formula; symmetry; case; functional; remark; result
clean Mo(110) surface; -; "reaction MoO2Cl2 → MoO2Cl* + Cl* at a full inhibitor layer of methanethiol (bound by MeSH → CH3S* + ½ H2; 7.8 per nm²), less one molecule per cell,, surface cell area 1.54 nm², p = 10 Pa"; transition-state theory on optB88-vdW//r²SCAN+rVV10; "not checked against measurements; with estimated vibrations"; log10[k(400 °C)/s⁻¹] for the adsorbed precursor state reacting -0.3
amorphous 3:1:2 indium-gallium-zinc oxide; -; "In atom (bonded to 5 O and 1 H; to 6 O without the defect; 2.14 Å from the defect) at an O vacancy holding one H (charge +1; as H on metal; the missing O was bonded to 4 In; nearest metals In at 2.1 Å, In at 2.3 Å, In at 2.3 Å, In at 2.5 Å and Ga at 3.5 Å)"; r2SCAN; "such values missed their lab check, which had only other elements; a learned potential made the glass"; "¹¹⁵In quadrupole coupling C_Q (eQV_zz/h) -97 MHz; quadrupole asymmetry parameter η 0.60"
β-N4Si3; -; (H_i + O_i) complex, M_tot = 1 μ_B at q = -2, M_tot = 0 μ_B at q = -3, metastable state at q = -3; r2SCAN; "one charge is never the lowest (negative U); the pair isn't bound at some charges; one charge would lose its carrier to a band"; "configuration-coordinate difference ΔQ between the q = -2 and q = -3 equilibrium geometries 2.68 amu^½ Å; maximum atomic displacement between charge states -2 and -3 0.26 angstrom"
NH3 adsorbed on fluorinated anatase TiO2(001), with 4.7 terminal F per nm²; -; associative (non-dissociative) adsorption at 0.78 nm⁻²; RPBE-D3//r²SCAN+rVV10; "not checked against measurements; the real surface's reconstruction is left out"; adsorption energy, defined as E(adsorbate/surface) − E(surface) − E(free adsorbate) -1.03 eV
non-crystalline SiO2 with 4.1 surface OH groups per square nanometer; -; "reaction O-[C6H15Si]* + Hf(NMe2)4 → O-Hf(NMe2)3* + [C6H15Si]NMe2 (Hf(NMe2)4 = tetrakis(dimethylamido)hafnium) at a full inhibitor layer of butyl(dimethylamino)dimethylsilane (bound by SiMe2(nBu)(NMe2) + H* → SiC6H15* + C2H7N; 2.1 per nm²), surface cell area 1.45 nm², p = 10 Pa"; transition-state theory on ωB97M-V//r²SCAN+rVV10; "not checked against measurements; from a constrained structure, not a true saddle; one patch of a glass that a learned potential made; the separated products may be too high; the slab has a lower form; the true top may be higher; with estimated vibrations"; "lg(r_net / s⁻¹) per site, competing pathways excluded, T = 150 °C -15.1; lg(r_net / s⁻¹) per site, competing pathways excluded, T = 250 °C -13.2; lg(r_net / s⁻¹) per site, competing pathways excluded, T = 350 °C -11.9"
bare W(110); -; "reaction MoF6 → MoF5* + F* at a full inhibitor layer of acetic acid (bound by AcOH → C2H3O2* + ½ H2; 7.4 per nm²), less one molecule per cell,, 1.48 nm² cell, gas at 10 Pa"; transition-state theory on optB88-vdW//r²SCAN+rVV10; "not checked against measurements; a product has no bond to the surface, and might desorb; each molecule is taken to wait as the bound ion; the adsorbed precursor is ionized, so this holds only at about one per cell; the product can fall back, so it assumes a further step that takes 1 s; with estimated vibrations"; "lg(r_net / s⁻¹) per site, competing pathways excluded, T = 250 °C -0.6; lg(r_net / s⁻¹) per site, competing pathways excluded, T = 400 °C 0.6; lg(r_net / s⁻¹) per site, competing pathways excluded, T = 550 °C -0.7"
amorphous 1:3:2 indium-gallium-zinc oxide; -; "Ga atom (neighbours O at 1.83, 1.90 and 1.90 Å; nearest metal Ga at 2.99 Å; 1.69 Å from the defect) with the most spin in its sphere at an O vacancy (charge +1; the missing O was bonded to 3 Ga; nearest metals Ga at 1.7 Å, Ga at 1.7 Å, Zn at 3.1 Å, Ga at 3.3 Å and Zn at 3.3 Å)"; HSE06 on r²SCAN geometries; "not checked against measurements; a learned potential made the glass; this method's Ga and In couplings were 30 to 70% too small in two measured radicals; the isotropic part lacks core polarization; this form is never the stable one in HSE06"; "A_iso(⁶⁹Ga) 1989 MHz; ⁶⁹Ga principal hyperfine coupling (smallest in magnitude) 1917 MHz; intermediate-magnitude principal component of the gallium-69 hyperfine interaction 1919 MHz; principal value of A(⁶⁹Ga) with the largest magnitude 2131 MHz"
gas-phase reaction InCl3 + HF → InFCl2 + HCl; -; -; CCSD(T)//PBE0-D3(BJ); not checked against measurements; reaction enthalpy change, ΔH_rxn (298 K) 57.4 kJ mol⁻¹
aqueous Ti(OH)3-OTi(OH)3 + F⁻ reaction (Ti–O cleavage, TiO2 cluster model); -; 3 additional explicit waters, etchant concentration 1 mol/L, via initial coordination of the entering group to the metal; ωB97M-V/SMD//B3LYP-D4; "this method missed its lab check; the change with temperature is unreliable; the metal has fewer neighbors than in many solids, so may react far more easily than its film; the metal may hold too few waters; ωB97M-V's barriers on metals are below measured ones; forms with a further bridge, which can be much lower, were left out"; "effective activation Gibbs energy at 80 °C (maximum rise above the lowest preceding minimum, reactants included) 44.3 kJ mol⁻¹; log10 of the reaction rate per bond in 1/s from the Eyring equation at 80 °C with 1 M etchant 6.3"
reaction Rh(C2H4)2Cp(g) + 9 NH3(g) → Rh(s) + 9 HCN(g) + 31/2 H2(g); -; -; CCSD(T) with measured sublimation enthalpies; -; ΔH(298 K) of reaction 14.28 eV
second transition state in the aqueous oxidation of the In-P bond of InCl2(H2O)-PH2 (a cluster model of InP) by Br2; -; "3 further explicit waters, etchant at 1 mol/L, multistep oxidation; at this point: In-P breaks"; B3LYP-D4/C-PCM; the vibrations don't confirm a saddle; "length of the In–P bond to the leaving group 3.486 angstrom; modulus of the imaginary frequency ω_i 24 cm⁻¹"
P42/mnm SnO2 containing 5.7×10²⁰ W atoms/cm³ in place of 2.08% of the Sn atoms; -; neutral dopants on a regular lattice, r2SCAN cell of the dopant-free crystal, SOC off; TASK on r²SCAN geometries; "not checked against measurements; dopant states pin the Fermi level, so the carrier count is an estimate"; "ε_F − ε_c for rigid undoped-host bands at matched electron concentration 0.723 eV; density of states at E_F with the host bands unperturbed and E_F shifted to give the same electron concentration 1.1e+21 per eV per cm³"
gas-phase conversion of SiH3N(CH3)2 to SiH2IN(CH3)2 via protonolysis by HI with release of H2; -; -; ωB97M-V//ωB97X-D3(BJ); -; "Eckart tunneling correction factor for the highest transition state at 100 °C 1.2; Eckart tunneling correction factor for the highest transition state at 200 °C 1.1; Eckart tunneling correction factor for the highest transition state at 300 °C 1.1; Eckart tunneling correction factor for the highest transition state at 400 °C 1.1"
amorphous 10:1:1 indium-gallium-zinc oxide; -; "In atom (bonded to 5 O and 1 H; to 6 O without the defect; 2.15 Å from the defect) at interstitial H (charge -1; as H on metal; nearest metals In at 1.8 Å, In at 2.1 Å, In at 2.9 Å, In at 2.9 Å and In at 3.2 Å)"; r2SCAN; "not checked against measurements; a learned potential made the glass; usually not the lowest form at this charge; without the cell's charged background, about 0.2 eV higher per unit of positive charge; with the core hole its sign may differ"; "initial-state In 1s core-level binding energy shift relative to the In average in the defect-free film -0.14 eV; initial-state In 1s core-level shift (CLS) from the same atom's binding energy in the pristine structure -0.10 eV"
2H-filled V_O in a-InGaZnO4 (cooled at 270 K/ps); -; site-averaged; HSE06; "a learned potential made the glass; not checked against measurements; a larger cell would probably lower r2SCAN's barrier at some sites"; minimum single-hop activation energy for 2 M–H → H2 (q = 0) 1.69 eV
gaseous SnMe2(SiH3); -; name: dimethyl(silyl)tin; ωB97M-V//ωB97X-D3(BJ); not checked against measurements; "vertical ionisation energy (VIE) 7.22 eV; IP_ad 6.40 eV; vertical electron affinity 1.17 eV; adiabatic electron affinity 1.91 eV; vertical detachment energy (VDE) of the anion 2.39 eV"
freestanding rutile-type GeO2 (P42/mnm) nanosheet with (101) faces and a thickness of 6 cation layers; -; 2×1 supercell, 1 H2O adsorbed on each surface per 46 Å² cell; r²SCAN+rVV10; not checked against measurements; total energy referenced to the bulk P42/mnm rutile phase and isolated H2O molecules (T = 0 K) 348.3 meV per cation
gas-phase conversion of In(CH3)3 to In(HCOO)(CH3)2 via protonolysis by HCOOH with release of CH4; -; -; transition-state theory with Eckart tunneling on CCSD(T)//ωB97X-D3(BJ); "the same calculation in ωB97M-V missed its lab check on rates; overstated, as the saddle lies below the reactants; its basis overbinds saddles with such heavy atoms, so the barrier is probably too low"; "log10 of the bimolecular rate constant in cm³/(molecule·s) at 100 °C (high-pressure limit) -11.3; log10 of the bimolecular rate constant in cm³/(molecule·s) at 200 °C (high-pressure limit) -12.0; log10 of the bimolecular rate constant in cm³/(molecule·s) at 300 °C (high-pressure limit) -12.5; log10 of the bimolecular rate constant in cm³/(molecule·s) at 400 °C (high-pressure limit) -12.7"
HfO4Zr; Pc, monoclinic; In_i, alloy with ordered site occupancies, in the most stable geometry found along its diffusion pathway; HSE06; "depends on the cell's size; a rival form or path lies close; not checked against measurements"; "trace of the relaxation volume tensor for q = +3, E_F at the VBM 27.5 Å^3; defect relaxation volume in charge state +3 at E_F = E_CBM 32.8 Å^3"
the aqueous equilibrium [Pd(H2O)4]²⁺ + C2H4NO2⁻ ⇌ [Pd(C2H4NO2)(H2O)2]⁺ + 2 H2O; -; ligand, in any protonation state: glycinate; DLPNO-CCSD(T)/CBS//B3LYP-D4 plus ωB97M-V/SMD solvation with no outer waters; "the same calculation in ωB97M-V/SMD missed its lab check; the method's mean absolute error on like measurements is 9.5 log units; a structure keeps a stray imaginary mode"; log stability constant (log₁₀ K) at 25 °C 31.5
indium gallium oxide (amorphous, 1 In per 2 Ga); -; O atom (of those within 4 Å) whose 1s level changes most at interstitial H (charge -1); LAK ΔSCF on r²SCAN geometries; "not checked against measurements; a learned potential made the glass; without the cell's charged background, about 0.2 eV higher per unit of positive charge; some sites include a lasting rearrangement of the glass; most sites probably have a lower form"; "O 1s core-level shift (CLS) averaged over 8 sites and referenced to the mean O binding energy in the defect-free film -0.44 eV; O 1s chemical shift with respect to the average O 1s binding energy in the defect-free film, lowest of 8 sites -1.33 eV; O 1s BE shift vs. the defect-free film's O mean (highest of 8 sites) 0.48 eV"
GaAs; F-43m; Fe on Ga's site at the As core of the 30° Shockley partial, Burgers vector 1/6⟨112⟩, line along ⟨110⟩, glide plane (111), core structure: glide set, with its core atoms paired along the line, one defect per 16.0 Å of line; HSE06 on r²SCAN geometries; "the same calculation in r2SCAN missed its lab check in Si; includes the potential of a charged line, which depends on the cell"; segregation energy to the dislocation for charge state -1, sign chosen so that positive means attraction 0.54 eV
one Sn atom on substrate-free monolayer 1H-WSe2 with a W-centred vacancy complex that includes all six Se neighbours, three from each face; -; relaxed adsorption geometry; r²SCAN+rVV10; -; "Q_B(Sn) -0.12 e; Hirshfeld atomic spin moment, Sn 0.03 μB; M_tot 2 μB; r_min(Sn–W) 3.06 angstrom"
Sn-substituted Pca2₁ ZrO2, 25% of cation sites; -; fully relaxed, one Zr24Sn8O64 SQS, uniform switching through the tetragonal P4_2/nmc structure; HSE06 on r²SCAN+rVV10 geometries; -; calculated E_gap (at the transition state) 5.11 eV
atomic C adsorbed on Ru(0001) precovered with 3.9 O per nm²; -; 1.02 nm² cell; r²SCAN+rVV10//rev-vdW-DF2; the same calculation in rev-vdW-DF2 missed its lab check on clean surfaces; "ΔE_f [CH4(g)/H2(g) reference] 1.97 eV; change in adsorption energy relative to the clean surface (positive = weaker binding) 0.84 eV"
HCl* on m-ZrO2(001) fluorinated with 7.5 bridging F per nm²; -; coverage 0.93 per nm², reacted: split into Cl (on Zr) and H (on O), 1 Cl-H bond opened; r²SCAN+rVV10; -; "adsorbate Bader charge (all original atoms) -0.03 e; VL shift upon adsorption 0.27 eV"
non-crystalline HfO2 with 6.7 surface OH groups per square nanometer; -; reaction OH* + ethanedithiol → C2H5S2* + H2O (ethanedithiol = 1,2-ethanedithiol), surface cell area 1.19 nm², p = 10 Pa; transition-state theory on rev-vdW-DF2//r²SCAN+rVV10; "not checked against measurements; one patch of a glass that a learned potential made; the product isn't quite the equation's"; "Arrhenius desorption energy E_des of the gaseous product, T = 250 °C 0.38 eV; log10 of the rate coefficient for desorption of the gaseous product in s⁻¹ at 250 °C 13.0"
the first intermediate in the aqueous cleavage of the Si-O bond of Si(OSiH3)(OH)F-OSiH3 (a cluster model of SiO2) by HF; -; "3 further explicit waters, etchant at 1 mol/L, associative path; at this point: adduct"; ωB97M-V/SMD//B3LYP-D4; -; "Wiberg bond index (WBI) for the Si-O bond to the departing group 0.69; IAO net charge q(Si) of the central atom 1.95 e; intrinsic atomic orbital (IAO) charge of the departing oxygen -1.02 e"
dissociative attachment process e + CH2CHO → O⁻ + C2H3 in the gas phase; -; parent molecule: vinoxy radical; PBE0-D3(BJ)//ωB97X-D3(BJ); not checked against measurements; thermochemical threshold E_th(0 K) 4.14 eV
bromine-passivated (2×1) reconstruction of the silicon (001) surface, outside the reaction site; -; reaction SiH3CH3(g) → SiH2CH3* + H* (dissociative adsorption) at the two atoms of one dimer (bare Si and bare Si), 2.36 nm² simulation cell; transition-state theory on r²SCAN+rVV10; this method missed its lab check on barriers; "log10 of the reaction rate per free site in s⁻¹ from the gas at 1 Torr and 400 °C 4.6; log10 of the reaction rate per free site in s⁻¹ from the gas at 1 Torr and 600 °C 3.9; log10 of the reaction rate per free site in s⁻¹ from the gas at 1 Torr and 800 °C 3.6; log10 of the reaction rate per free site in s⁻¹ from the gas at 1 Torr and 1000 °C 3.3; log10 of the surface reaction rate constant in s⁻¹, starting from the adsorbed state, at 400 °C 10.6; log10 of the surface reaction rate constant in s⁻¹, starting from the adsorbed state, at 600 °C 11.1"
binding of the C2H3N4⁻ anion to [Zn(H2O)6]²⁺ yielding [Zn(C2H3N4)(H2O)5]⁺ + H2O in water; -; ligand, in any protonation state: 3-amino-1,2,4-triazole; PBE0-D3(BJ)/SMD//B3LYP-D4 with 12 explicit outer waters; "the same calculation in ωB97M-V/SMD missed its lab check; the method's mean absolute error on like measurements is 2.2 log units"; log stability constant (log₁₀ K) at 25 °C 5.7
LiAg2Ge; Fm-3m; (110) top surface, current along [1-10], single crystal with fully diffuse surfaces; r²SCAN + a Boltzmann size-effect model; "not checked against measurements; its bulk resistivity comes from a calculation that missed its lab check; the phonons aren't converged"; "resistivity at 295 K for a film thickness of 5 nm 23.0 μΩ·cm; resistivity at 295 K for a film thickness of 10 nm 18.2 μΩ·cm; resistivity at 295 K for a film thickness of 20 nm 15.6 μΩ·cm"